Simulation summary

formula & system & method & remark & ΔE_TS (vs. separated reactants) [eV] & E_TS − E_IS, with the adsorbed state as initial state (IS) [eV] & E_TS(inhibited) − E_TS(uninhibited), each at its best site [eV] & E(adsorbed products) − E(separated reactants) [eV] \\
\hline
clean W(110) & reaction HfCp2Cl2 → C10H9Cl2Hf* + H* (by C-H scission; HfCp2Cl2 = dichlorobis(cyclopentadienyl)hafnium) at a full inhibitor layer of aniline (bound by aniline → C6H6N* + ½ H2; 2.7 per nm²), 1.48 nm² cell & optB88-vdW//r2SCAN+rVV10 & not checked against measurements & 0.96 & 1.98 & 2.49 & -0.24 \\